DFT results

Q: What does r2SCAN+U give for the (111̄) LaMoO₄ surface [C2/c, monoclinic]?
A: The E_surf is 0.9 J/m^2.